DFT results

Mg2SiGeO6 (C2/m) by DFT-r2SCAN → volume 9 Å³ per atom